Computed values

SrZn2As2 (P-3m1, no. 164), C_As center, in the growth that favours it most / r2SCAN with HSE06 band edges / formation energy (charge 0, Fermi level at VBM) 2.97 eV / formation energy (charge -1, Fermi level at VBM) 2.98 eV
YBiS3 (P21/m, no. 11) / r2SCAN+rVV10 / energy per unit area required to peel a layer from the bulk 16.6 meV/Å^2 / energy cost per atom of exfoliating a layer 47 meV per atom / ionization potential (IP) of the isolated layer 6.66 eV
RbNiBr3 (rubidium nickel tribromide) (P63/mmc, no. 194), (10-10) face, RbBr termination above 2 Br, from the bulk band edges / r2SCAN+U+rVV10 / valence band maximum below the vacuum level 5.91 eV
ordered GaSb0.75As0.25 (P-43m, no. 215), V_As center, in the growth that favours it most / r2SCAN+rVV10 with HSE06 band edges (remark: further charges may be stable) / formation energy (charge +3, Fermi level at VBM) 3.29 eV / formation energy (charge +2, Fermi level at VBM) 3.20 eV / formation energy (charge +1, Fermi level at VBM) 2.69 eV / formation energy (charge 0, Fermi level at VBM) 2.98 eV / formation energy (charge -1, Fermi level at VBM) 3.10 eV / formation energy (charge -2, Fermi level at VBM) 3.84 eV
(20-1)-oriented Zn2HfO4 surface (C2/m, no. 12), O termination above Zn / DFT (r2SCAN) / direction-averaged surface stress (tensile positive) -1.0 N/m
Sr2GeO4 (strontium orthogermanate) (P21/c, no. 14), Tb_Sr center, site 4e at 0.02 0.0 0.3, in the growth that favours it most / r2SCAN with HSE06 band edges / formation energy (EF = Eg/2) -0.14 eV
Ag2VO2(AsO4) (P-1, no. 2), Sr_Ag center, site 2i at 0.31 0.6 0.65 / r2SCAN with HSE06 band edges (remark: further charges may be stable) / zero-phonon energy for hole capture at a centre of charge 0 2.34 eV / dFC (hole capture, initial charge state 0) 0.60 eV / mean phonon energy ħω for hole capture at q = 0 76 meV / lower limit of the Huang-Rhys parameter for hole capture at q = 0 8.0 / classical NMP hole-capture barrier (initial charge state 0) 1.25 eV / PL peak position for radiative hole capture by the 0 charge state 1.74 eV
SrAu2SnS4 (I222), (011) surface, ending in half a plane of Sr over S, from the bulk band edges / hybrid DFT (HSE06) / valence band maximum below the vacuum level 4.72 eV